DFT results

crystal & space group & case & theory & remark & result \\
\hline
CaLa$_{2}$Ag$_{6}$ & P6/mmm, No. 191 & - & PET-OMat-S (machine-learned potential) & - & V/N 25 A^3/atom \\
IrCo$_{5}$Ni(100) surface & I4mm, No. 107 & 3.8 Å thick film & PBEsol+DMFT & - & computed E$_{gap}$ 0.0 eV \\
RbBeI3 & C2/m & Br substituting for I (3-fold site), 1 in 18 & HSE06 hybrid DFT & - & substitution energy E$_{sub}$ -0.7 eV \\
V$_{3}$Ru$_{2}$Fe$_{2}$(0001) surface & R$\bar{3}$m, No. 166 & 17.7 Å thick film & DFT (PBEsol) & - & E$_{surf}$ 3.1 J m⁻² \\
CrRh$_{5}$(10$\bar{1}$0) surface & P$\bar{6}$2m, No. 189 & 12.0 Å thick film & r²SCAN+rVV10 & - & workfunction 4.5 eV \\
InGa4NAs4 & R3m & (11-20) surface, 7.8 Å film & HSE06 hybrid DFT & - & E$_{vac}$ − E$_{CBM}$ 4.0 eV \\
CuCoNiS4 & Imma & neutral Cu antisite on the Ni site, 28-atom supercell & DFT-LDA & - & D(E) averaged from about 0.4 eV below to about 0.4 eV above E$_{F}$ 0.551 states/eV per atom \\
LaNi$_{6}$Cu$_{6}$ & C2/m, No. 12 & gold atom occupying a nickel lattice site (12-fold site), on 1 of 12 sublattice sites & r2SCAN meta-GGA & - & substitution energy E$_{sub}$ -0.3 eV \\
RuNiCu$_{2}$Al$_{4}$ & Amm2, No. 38 & cadmium atom occupying an aluminum lattice site (site 1 of 2), on 1 of 16 sublattice sites & AM05 & - & D(E) averaged from about 0.4 eV below to about 0.4 eV above E$_{F}$ 0.321 states/eV per atom \\
Ti$_{4}$Nb$_{3}$Pd & Pmmm, No. 47 & neutral palladium-site vacancy, 32-atom simulation cell & r²SCAN+D3(BJ) & - & D(E) averaged from about 0.4 eV below to about 0.4 eV above E$_{F}$ 1.428 states/eV per atom \\
ordered ZrSe$_{0.75}$S$_{0.25}$ & I4mm, No. 107 & - & HSEsol & - & D(E) averaged from about 0.4 eV below to about 0.4 eV above E$_{F}$ 0.415 states/eV per atom \\
Zr$_{5}$Sb$_{3}$ & P6$_{3}$/mcm, No. 193 & neutral antimony self-interstitial, 48-site supercell, μ_Sb at the Sb-rich limit & SCAN+rVV10 & doubtful: it includes the strain energy of another functional's geometry & formation energy -1.9 eV \\